Simulation summary

Crystal, System, Theory, Remark, ¹⁷O quadrupole coupling C_Q (eQV_zz/h) [MHz], Quadrupole asymmetry parameter η
amorphous InGaZnO4, "O atom (bonded to 1 In, 1 Ga and 2 Zn; 3.02 Å from the defect) at an O vacancy holding one H (charge +1; as H on metal; the missing O was bonded to 3 In; nearest metals In at 2.0 Å, In at 2.1 Å, In at 2.3 Å, Zn at 3.1 Å and In at 3.1 Å)", DFT (r2SCAN), such values missed their lab check; a learned potential made the glass, -1.66, 0.64